First-principles data

| compound | symmetry | case | method | remark | result |
|---|---|---|---|---|---|
| α-Al2O3 | R-3c, #167 | F-Ge pair (FO–GeAl), charge -1, spin 1/2, about C1 symmetry, nucleus: Al with 6 O at 1.87 to 2.03 Å, 3.03 Å from the atom with the most spin | PBEsol on HSE06 geometries | this charge is never the stable one; the isotropic part lacks core polarization | isotropic ²⁷Al HFCC 39.9 MHz; b(²⁷Al) = (A_∥ − A_iso)/2 3.76 MHz |
| amorphous In-Ga mixed oxide with a molar In-to-Ga ratio of 3:1 | - | In atom (bonded to 6 O; 3.57 Å from the defect) at interstitial H (charge -1; as H on metal; nearest metals Ga at 1.6 Å, In at 2.3 Å, In at 3.0 Å, Ga at 3.4 Å and In at 3.5 Å) | LAK on r2SCAN geometries | such values missed their lab check, which had only other elements; a learned potential made the glass; usually not the lowest form at this charge; includes a lasting rearrangement of the glass | quadrupole coupling constant C_Q of ¹¹⁵In 187 MHz |